First-principles data

When ZnVBrCl3 (Pmc21) is calculated with r²SCAN+U, the maximum local magnetic moment is 2.48 Bohr magnetons, the J_s is 0.00 T and the energy of the lowest non-ferromagnetic order relative to the ferromagnetic state is -123.2 meV per magnetic atom.